Computed values

gas-phase dissociative ionization e⁻ + GaMe(OSiH3) → GaMe + SiH3O⁺ (rearranged) + 2 e⁻ by B2GP-PLYP-D3(BJ)//ωB97X-D3(BJ) (remark: not checked against measurements) → thermochemical threshold energy at 0 K 9.38 eV
bond-breaking step that turns adsorbed CH3CHCHC into adsorbed CH2CHCHC plus hydrogen adatom on Al/Rh-terminated RhAl(110) by optB88-vdW//rev-vdW-DF2 (remark: not checked against measurements) → reaction energy (each species adsorbed separately) 0.16 eV
otherwise H-covered Si(001)-2×1, reaction SiH2Cl2(g) → SiH2Cl* + Cl* (dissociative adsorption; SiH2Cl goes to the As atom and Cl to the Si atom) at the two atoms of one dimer (bare Si and bare As), 2.36 nm² cell by HSE06-D3(BJ)//r²SCAN+rVV10 with a ωB97M-V cluster correction (remark: r2SCAN+rVV10 missed its lab check on barriers; a barrierless path may exist; a lower path may exist) → activation barrier (from the adsorbed state) 0.74 eV, transition-state energy (relative to the separated reactants) 0.31 eV, overall barrier (largest rise from any state to a later one) 0.74 eV
rutile TiO2 with 2 Y_Ti and 1 V_O per 8-f.u. cell, lowest-energy config. found, (101) film strained to match IrO2, s.g. P1, ideal rutile axes, monodomain, 0 K, const. strain by DFT-PBEsol (remark: the same calculation in r2SCAN+rVV10 missed its lab check; the rutile cell is partly reconstructed; the cell is polar, so this may be a frozen ferroelectric's response; r2SCAN+rVV10 missed a lab check of how strain shifts anatase's soft mode; undoped rutile TiO2 comes out much too soft) → polarization induced by 1 MV/cm (normal to the film, in the softer sense) 4.45 μC/cm², energy density stored at 1 MV/cm (normal to the film, in the softer sense) 2.23 J/cm³
beryllium-doped Hf0.5Zr0.5O2 in the polar Pca2_1 phase, Be on 3.12% of cation sites with compensating V_O on 1.56% of O sites, (111) thin film under +2% biaxial strain, one quasirandom Zr16Hf15BeO63 supercell by DFT (r2SCAN) (remark: not checked against measurements) → mean static permittivity (at fixed strain) 27.0, static permittivity normal to the film (at fixed strain) 27.5, mean optical permittivity 4.77, static permittivity along the long axis a (at fixed strain) 21.3, static permittivity along b (at fixed strain) 29.6, static permittivity along the polar axis c (at fixed strain) 30.0
the gas-phase ligand exchange MoO2I2 + Zn(C2H5)2 → MoO2(C2H5)I + Zn(C2H5)I by ωB97X-D3(BJ) → Mo-C distance (new bond in the first product) 2.09 Å, Mo-C Mayer bond order (new bond in the first product) 1.03, Hirshfeld charge on the Mo in the first product 0.81 e, Zn-I distance (new bond in the second product) 2.42 Å, Zn-I Mayer bond order (new bond in the second product) 1.10, Hirshfeld charge on the Zn in the second product 0.45 e
low-density amorphous InGaZnO4 (5.53 g/cm³), Zn atom (bonded to 4 O at 1.93 to 2.00 Å), melt-quench model no. 5, without defects by HSE06 on r²SCAN geometries (remark: such values missed their lab check; a learned potential made the glass) → quadrupole coupling C_Q of ⁶⁷Zn 21.0 MHz
the gas-phase reaction GeMe3(iBu) → GeHMe3 + Me2C=CH2 by PBE0-D3(BJ) (remark: not checked against measurements) → reaction enthalpy at 298 K 102.5 kJ/mol, reaction entropy at 298 K and 1 bar 161 J/(mol K)
Si2Cl6 adsorbed on a bare CoSi2(111) slab with a Si-Co-Si surface trilayer, coverage 0.91 per nm², reacted: split into Si2Cl5 (on Co) and Cl (on Co and Si), 1 Si-Cl bond opened by vdW-DF2 (remark: not checked against measurements; other products may be lower) → reactive adsorption energy from the gas (negative if exothermic) -0.56 eV
gas-phase DEA reaction GeH3(SH) + e⁻ → GeH2(SH)⁻ + H by PBE0-D3(BJ)//ωB97X-D3(BJ) (remark: not checked against measurements) → thermochemical threshold energy at 0 K 1.31 eV
B in the symmetric tilt Σ3(111)/[1-10] GB of fcc Ir, one solute per 0.77 nm² of boundary area by DFT-PBEsol (remark: only its sign in r2SCAN was checked against measurements) → Rice-Wang change in the work of separation per solute atom (negative if embrittling) (solute left where the cleavage finds it) -0.54 eV
Li1 Pt1 (P-6m2) by r²SCAN + SOC (remark: not checked against measurements) → ballistic conductance per area (across the (0001) plane) 0.218 ×10¹⁵ S/m², ballistic conductance per area (across the (10-10) plane) 0.817 ×10¹⁵ S/m², ballistic conductance per area (across the (11-20) plane) 0.874 ×10¹⁵ S/m², ballistic conductance per area (across the (10-11) plane) 0.730 ×10¹⁵ S/m², ballistic conductance per area (mean over all planes) 0.707 ×10¹⁵ S/m²